DFT results

Q: What does HISS give for a near-interfacial V_O center in the SiO₂ (amorphous)/β-Ga₂O₃(2̄01) stack (6.1 Å into β-Ga₂O₃ from interface 1, site bonded to 4 Ga) (remark: one site in one model; shallow levels aren't counted)?
A: The thermodynamically stable charge state with Fermi level at the valence band edge of β-Ga₂O₃ is 2 e and the favored defect charge state with the Fermi level at EC of β-Ga₂O₃ is 0.00 e.